crystal & system & theory & remark & result \\
\hline
amorphous SiO2 with 4.1 OH per nm² & band of the antisymmetric N-C stretch of CH3 bonded to N (mixed with the rock of CH3 bonded to N; one mode per cell) at the reacting site before the step O-H* + O-Hf(C5H5)(NMe2)2* → (O)2Hf(C5H5)(NMe2)* + HNMe2 (earlier: HfCp(NMe2)3 binds at O-H and loses NMe2 as HNMe2), 1.5 nm² cell & r2SCAN+rVV10 & one small patch, and a learned potential made the glass & average length of the stretching bonds 1.455 Å; Cartesian interatomic force constant along the bond 19.6 eV/Å²; relative contribution of the named vibration to the band 47 % \\
H-passivated Si(110) surface with one H bonded to each top-layer Si & band of the Si-H stretch of SiH bonded to three Si (3 modes per cell) at the reacting site before the step Si-H* + SiMe3(NMe2) → Si-SiMe3* + HNMe2, simulation cell of 1.3 nm² & rev-vdW-DF2 & - & average length of the stretching bonds 1.508 Å \\